Simulation summary

Within HISS, a Si dangling bond (backed by two N and one O) near the interface of SiO2 on Si3N4 (0.7 Å into the amorphous Si3N4 from interface 2, Fermi level at the VBM of amorphous Si3N4, against H2 molecules) (remark: one site in one model; its depth differs with its charge; not checked against measurements) is found to have a formation energy relative to the H-passivated site (q = +1) of -0.55 eV.
A Si dangling bond (backed by three Si, a centre of the Pb family) near the interface of nitrided SiO₂/Si(110) (1.0 Å into the Si from interface 2, Fermi level at the VBM of Si, against H₂ molecules) was studied in r2SCAN meta-GGA (remark: one site in one model; not checked against measurements), where its formation energy relative to the H-passivated site (q = +1) equals 1.20 eV, its formation energy relative to the H-passivated site (q = 0) equals 1.08 eV and its formation energy relative to the H-passivated site (q = -1) equals 1.75 eV.
Within HISS, a Si dangling bond (backed by three O) near the interface of SiO2 on Si0.75Ge0.25(110) strained to Si (4.3 Å into the amorphous SiO2 from interface 2, Fermi level at the VBM of Si0.75Ge0.25, against H2 molecules) (remark: one site in one model; not checked against measurements) is found to have a formation energy relative to the H-passivated site (q = +1) of 1.27 eV, a formation energy relative to the H-passivated site (q = 0) of 2.06 eV and a formation energy relative to the H-passivated site (q = -1) of 4.16 eV.
Within r2SCAN meta-GGA, a near-interface Ge dangling bond with two Si and one Ge back-bonds at SiO₂ on strain-relaxed Si₀.₂₅Ge₀.₇₅(001) (1.4 Å into the Si0.25Ge0.75 from interface 1, Fermi level at the VBM of Si0.25Ge0.75, against H2 molecules) (remark: one site in one model; not checked against measurements) is found to have a formation energy relative to the H-passivated site (q = +1) of 1.05 eV, a formation energy relative to the H-passivated site (q = 0) of 0.77 eV and a formation energy relative to the H-passivated site (q = -1) of 1.05 eV.
Within HISS, an N DB with three Ga back bonds near the SiO₂/Al₀.₂₅Ga₀.₇₅N interfaces on the polar faces (in Al₀.₂₅Ga₀.₇₅N at a distance of 1.1 Å from its N-face (000-1) interface with SiO₂ (no. 2), Fermi level at the top of the Al₀.₂₅Ga₀.₇₅N valence band, taking molecular H₂ as the reference) (remark: one site in one model; not checked against measurements) is found to have a formation energy relative to the H-passivated site (q = 0) of 2.73 eV and a formation energy relative to the H-passivated site (q = -1) of 5.13 eV.
a C dangling bond back-bonded to three Si atoms near the interface of SiO₂ on the polar faces of 4H-SiC (model 4) (1.0 Å into the 4H-SiC from interface 2, the C face, (000-1), of 4H-SiC against SiO2, Fermi level at the VBM of 4H-SiC, against H2 molecules) was studied in r2SCAN meta-GGA (remark: one site in one model; not checked against measurements), where its formation energy relative to the H-passivated site (q = 0) equals 2.04 eV and its formation energy relative to the H-passivated site (q = -1) equals 3.34 eV.
a Si dangling bond (backed by three Si) near the interface of HfO2/SiO2 on Si(001) (model 2) (0.8 Å into the Si from interface 1, the upper (001) face of Si against SiO2, Fermi level at the VBM of Si, against H2 molecules) was studied in HISS (remark: one site in one model; not checked against measurements), where its formation energy relative to the H-passivated site (q = +1) equals 1.09 eV, its formation energy relative to the H-passivated site (q = 0) equals 1.24 eV and its formation energy relative to the H-passivated site (q = -1) equals 2.40 eV.
Within r2SCAN meta-GGA, an N dangling bond with three Ga back bonds close to the interface of Al₂O₃ on (0001) GaN (in GaN at a distance of 1.2 Å from its N-face (000-1) interface with Al₂O₃ (no. 2), Fermi level at the top of the GaN valence band, taking molecular H₂ as the reference) (remark: one site in one model; not checked against measurements) is found to have a formation energy relative to the H-passivated site (q = 0) of 2.42 eV and a formation energy relative to the H-passivated site (q = -1) of 3.17 eV.
an N DB with two Si back bonds near the Si₂N₂O/(001) Si interface (4.6 Å into a-Si₂N₂O from interface 1, E_F = E_VBM(Si), H₂ molecule reference) was studied in HSE06 hybrid DFT (remark: one site in one model; not checked against measurements), where its formation energy relative to the H-passivated site (q = 0) equals 2.38 eV and its formation energy relative to the H-passivated site (q = -1) equals 2.09 eV.
a threefold-coordinated C atom with one dangling bond and three Si neighbours, near the interface between Al₂O₃ and 4H-SiC(0001) (1.1 Å into the 4H-SiC from interface 2, the C face, (000-1), of 4H-SiC against Al2O3, Fermi level at the VBM of 4H-SiC, against H2 molecules) was studied in HISS (remark: one site in one model; not checked against measurements), where its formation energy relative to the H-passivated site (q = +1) equals 2.05 eV, its formation energy relative to the H-passivated site (q = 0) equals 1.98 eV and its formation energy relative to the H-passivated site (q = -1) equals 3.69 eV.
Within r2SCAN meta-GGA, a threefold-coordinated As with a dangling bond (bonded to one Al, one Ga and one In) near the interface of Al2O3 on As-terminated (001) In0.5Ga0.5As (0.8 Å into the In0.5Ga0.5As from interface 2, the lower As-terminated (001) face of In0.5Ga0.5As against Al2O3, Fermi level at the VBM of In0.5Ga0.5As, against H2 molecules) (remark: one site in one model; the defect moves or rebonds away from this site; not checked against measurements) is found to have a formation energy relative to the H-passivated site (q = +1) of 0.08 eV.
Within HSE06 hybrid DFT, a germanium dangling bond back-bonded to three germanium atoms near the interface of HfO₂ with Ge(001) (0.4 Å into the Ge from interface 1, the upper (001) face of Ge against HfO2, Fermi level at the VBM of Ge, against H2 molecules) (remark: one site in one model; not checked against measurements) is found to have a formation energy relative to the H-passivated site (q = 0) of 0.51 eV and a formation energy relative to the H-passivated site (q = -1) of 0.59 eV.